{"formula": "ordered Mg0.75Zn0.25Se", "sg": "P-43m, No. 215", "xc": "HSE", "median photon energy of the optical transitions [eV]": 7.088}